First-principles data

Within PBEsol+D3(BJ), B1 NaBr (+3% uniaxial strain along [001], other dimensions held) is found to have a static dielectric constant ε_0 of 6. Measurements on unstrained NaBr (NaCl structure, Fm-3m) find a static permittivity of 5.99.
GeMgO2 (P21/m, no. 11) was studied in DFT (PBEsol), where its static dielectric constant ε_0 equals 10.
Li5NCl2 (R-3m, no. 166) (+1.5% uniaxial strain along [1-100], other dimensions held) was studied in DFT (r2SCAN), where its static dielectric constant ε_0 equals 10.
Within DFT (PBE), rutile-type ZrO2 (+2.4% biaxial strain in the (100) plane, other dimensions held) is found to have a static dielectric constant ε_0 of 72. Experiment gives ZrO2 (phase not stated) a static permittivity of 25 (gate dielectric).
KYS2 (R-3m) was studied in DFT (r2SCAN), where its static dielectric constant ε_0 equals 11.
elpasolite Cs2LiLaCl6 (Fm-3m) was studied in DFT (r2SCAN), where its static dielectric constant ε_0 equals 10.
ordered Zr0.25Hf0.75O2 (P2/m, no. 10) was studied in DFT-LDA, where its static dielectric constant ε_0 equals 27.
In2GaAlN4 (I-4, no. 82) (-1.5% biaxial strain in the (001) plane) was studied in DFT (PBEsol) (remark: doubtful), where its static dielectric constant ε_0 equals 12.
Li2In2SeS3 (C2, no. 5) was studied in DFT (PBEsol), where its static dielectric constant ε_0 equals 8.
Within DFT (PBE), BC2N (P2221, no. 17) (at 2 GPa) is found to have a static dielectric constant ε_0 of 7.
Mg4H7F (Amm2, no. 38) (-0.5% uniaxial strain along [010]) was studied in DFT (PBEsol), where its static dielectric constant ε_0 equals 10.
KLiSe (P4/nmm, no. 129) (+1.6% uniaxial strain along [100], other dimensions held) was studied in DFT (PBEsol), where its static dielectric constant ε_0 equals 9.